The recoil ejection of H from the surface of initially clean Si(100)-p(2×2) (asymmetric dimers) with 0.8 HBr/nm² added (H atom 0.63 Å below the topmost atom, with 1 H-Si bond to the surface, recoil along the outward surface normal, 1.18 nm² cell, 0 K) was studied in r2SCAN molecular dynamics (remark: not checked against measurements), where its outward E_kin of H after escape (estimate for 3.687 eV recoil) equals 0.09 eV and its outward E_kin of H after escape (estimate for 5.179 eV recoil) equals 1.63 eV.
A Ga atom (neighbours O at 1.80, 1.81 and 1.86 Å; H at 1.61 Å; nearest metal Ga at 3.04 Å; 1.61 Å from the defect) at an O vacancy holding one H (charge +1; as H on metal; the missing O was bonded to 3 Ga; nearest metals Ga at 1.7 Å, Ga at 2.1 Å, Ga at 3.0 Å, Ga at 3.0 Å and Zn at 3.1 Å) in gallium zinc oxide (amorphous, 2 Ga per 1 Zn) was studied in r²SCAN (remark: such values missed their lab check; a learned potential made the glass; the sign means little, as η is near 1), where its nuclear quadrupole coupling constant C_Q of ⁷¹Ga equals 11.7 MHz and its quadrupolar asymmetry equals 0.96.
Within r2SCAN ΔSCF on r2SCAN+rVV10 geometries, a surface Ga atom (bonded to 3 O, and to Cl of the adsorbate; 0.1 Å above the adsorbate-free surface's top heavy atom; Ga-O 1.77 to 1.91 Å, Ga-adsorbate Cl 2.31 Å; one of 2 alike) beside reacted HfCl4 (split into Cl3Hf (on Ga and O) and Cl (on Ga)) on clean (010) surface of β-Ga2O3 (0.73 nm⁻² coverage) (remark: its lab check passed, but had no case like this; the surface is metastable, as it has a lower form; its calibration, in a metal, may not carry over; other products may be lower) is found to have a BE(Ga 2p3/2) relative to E_vac of the surface prior to adsorption (single-line experimental calibration) of 1123.25 eV.
the reaction Al(C2H5)3* + RuF5* → Al(C2H5)3F* + RuF4* on the Al/Ru-terminated RuAl(110) surface was studied in harmonic transition-state theory on RPBE//rev-vdW-DF2 (remark: a bond is so stretched that an adsorbate may be little more than its pieces; further bonds break past the saddle), where its log10 of the reverse reaction rate per site in s⁻¹ at unit coverages and 300 °C equals -2.1.
An O atom (bonded to 2 Ga and 1 Zn; 2.95 Å from the defect) at an O vacancy with one H 2.1 Å away (charge -1; as H on metal; the missing O was bonded to 1 Ga and 2 Zn; the metals nearest to the vacant site are Ga at 1.4 Å, Zn at 1.7 Å, Zn at 1.7 Å, Zn at 2.9 Å and Ga at 3.2 Å) in amorphous Ga-Zn oxide (Ga:Zn = 1:5) was studied in r²SCAN (remark: such values missed their lab check; a learned potential made the glass; metals trap two of the electrons, and in HSE06 such forms are almost never as stable as charge +1; the sign means little, as η is near 1), where its ¹⁷O NMR quadrupolar coupling parameter C_Q equals 3.84 MHz and its quadrupolar asymmetry equals 0.93.
the transition state of the gas-phase abstraction Ta(CH3O)5 + NH2 → Ta(CH3O)4(HCHO) + NH3 (doublet path) was studied in ωB97X-D3(BJ), where its breaking C–H bond length equals 1.20 Å, its Mayer bond order (MBO) of the C–H bond being broken equals 0.72, its N-H distance (forming bond) equals 1.57 Å and its Mayer bond order of the forming N-H bond equals 0.25.
The defect pair of copper and off-center fluorine, each replacing one molybdenum atom, in Mo (Im-3m) (cell with 108 lattice sites, actual separation 3.29 Å, nominal site separation 2.73 Å, 1 bridging host atom, F 5-fold coordinated to Mo) was studied in RPBE on rescaled r2SCAN geometries (remark: the same calculation in r2SCAN missed its lab check on indium's pairs in Cu and Ag; may include binding to the vacancy beside F; the interaction reaches far, so further shells and periodic images may matter), where its pair binding energy (positive when binding is favorable) equals 0.188 eV.
Within PBEsol, TiO2:In,Mo (rutile, 2 In_Ti + 1 Mo_Ti in 16 f.u.) (lowest-energy config. found, stress = 0, SG P1, ideal rutile axes, a ≤ b) (remark: the same calculation in PBEsol on the r2SCAN+rVV10 structure missed its lab check; the rutile cell can't hold a distortion that may lower it) is found to have an aa component of the electronic dielectric tensor of 6.66, a high-frequency dielectric constant along b of 6.63 and a high-frequency dielectric constant along c of 7.74.
Within r²SCAN, GaSb (F-43m) ((110)[001] shear loading, all other σij = 0) is found to have a shear stress based on instantaneous area at a shear strain γ of 21% of 8.03 GPa, a shear stress based on instantaneous area at a shear strain γ of 24.5% of 8.90 GPa, a shear stress based on instantaneous area at a shear strain γ of 28% of 9.32 GPa, a shear stress based on instantaneous area at a shear strain γ of 29.5% of 9.38 GPa and a shear stress based on instantaneous area at a shear strain γ of 31.5% of 9.28 GPa.
ZnSe (F-43m) with Cl on 6.25% of the Se sites (1.4×10²¹ cm⁻³) (periodic array of neutral dopants, at the undoped r2SCAN lattice, no spin-orbit coupling) was studied in r²SCAN (remark: not checked against measurements), where its doping-induced valence band edge shift (aligned at the host cores) equals -0.131 eV, its valence-band-edge spectral weight after doping equals 93 %, its chlorine character of the valence band edge equals 1.2 %, its dopant-induced CB edge shift (host-core reference) equals -0.172 eV, its Bloch character retained by the conduction band edge equals 98 % and its Cl share of the CB edge equals 2.5 %.
An ordered monolayer of the phosphonic acid C18H39O3P (R-PO(OH)2 → RPO3* + H2, R = octadecyl) on pristine (111) facet of Rh (areal density 3.22 nm⁻², 1-molecule supercell) was studied in rev-vdW-DF2, where its N_gauche in the tails equals 0 per cell, its average number of bonds to the surface equals 3 per molecule and its mean O_ads–Rh_surf bond length equals 2.04 Å.
SiHCl2* → SiHCl* + Cl* on the Si/Ti-terminated C54-TiSi2(131) surface (lattice parameters a < b < c) was studied in harmonic transition-state theory on r2SCAN+rVV10//rev-vdW-DF2 (remark: the same calculation in rev-vdW-DF2 missed its lab check on barriers; no saddle, as the path falls straight to the products), where its log10 of the forward rate coefficient in s⁻¹ at 200 °C equals 13.0, its log10 of the forward rate coefficient in s⁻¹ at 300 °C equals 13.1, its log10 of the forward rate coefficient in s⁻¹ at 400 °C equals 13.1 and its log10 of the reverse reaction rate per site in s⁻¹ at unit coverages and 300 °C equals 3.3.
Rh on Zn's site in MgZn3Se4 (P-43m) (an ordered alloy) was studied in DD-RSH-CAM (remark: a charge may not be stable), where its maximum stable charge state, q_max equals 2 e.
Within r²SCAN, polar orthorhombic (Pca21) HfO2 with Mg on 6.25% of the cation sites and compensating vacancies on 3.12% of the O sites (Hf30Mg2O62 SQS (one configuration), (001) film strained biaxially by -2%, collective polarization reversal with role reversal of polar and spacer layers) (remark: the same calculation in r2SCAN+rVV10 missed its lab check; real films switch at far lower fields) is found to have an intrinsic coercive field for forward switching, from the steepest slope of the energy path of 13.2 MV/cm and a backward intrinsic coercive field (maximum-slope estimate from the switching path) of 7.6 MV/cm.
Within HSE06, Hf_B in cubic BAs (net charge -1, off-centre Hf in the optimised geometry, akin to an interstitial with an adjacent vacancy) (remark: rough, as its electronic state depends on the k-points; rough, as a distortion around the defect is nearly unstable) is found to have an on-site force constant of Hf along the softest direction of 19.8 eV/Å², an intermediate principal on-site spring constant k_mid of hafnium of 26.6 eV/Å² and a Hf self-force constant along the stiffest principal axis of 33.1 eV/Å².
Within HSE06, Li_C in C (Fd-3m) (net charge +1, S = 1 spin state, roughly trigonal (C_3v)) (remark: may be spin-contaminated) is found to have a N↑ − N↓ summed over all C atoms of 1.78 electrons and a N↑ − N↓ summed over all Li atoms of 0.22 electrons.